a-InGaO (In:Ga = 1:2), O atom (bonded to 1 In and 2 Ga; to 1 In and 3 Ga without the defect; 3.16 Å from the defect) at an O vacancy holding two H (charge +2; as one H on metal and a hydroxyl; the missing O was bonded to 2 Ga; nearest metals Ga at 1.8 Å, Ga at 2.0 Å, Ga at 2.7 Å, In at 3.3 Å and In at 3.5 Å)
functional: DFT-r2SCAN
remark: not checked against measurements; a learned potential made the glass; without the cell's charged background, about 0.2 eV higher per unit of positive charge; with the core hole its sign may differ
O 1s XPS binding energy shift (initial-state approximation) referenced to the mean of all O sites in the defect-free film: 0.98 eV
O 1s binding energy shift in the initial-state approximation, relative to the same atom without the defect: 0.27 eV

a-In–Ga–Zn–O with cation ratio In:Ga:Zn = 3:2:1, O atom (of a hydroxyl; neighbours Ga at 1.91 Å (which has 4 O), In at 2.34 Å (6 O); H at 0.972 Å; 0.97 Å from the defect) at an O vacancy holding two H (charge +2; as one H on metal and a hydroxyl; the missing O was bonded to 2 In and 1 Ga; nearest metals In at 2.0 Å, In at 2.1 Å, Ga at 2.8 Å, Ga at 3.0 Å and Ga at 3.4 Å)
functional: HSE06 on r2SCAN geometries
remark: such values missed their lab check; a learned potential made the glass; the sign means little, as η is near 1
NQCC C_Q for ¹⁷O: 5.88 MHz
quadrupolar asymmetry parameter η$_{Q}$: 0.97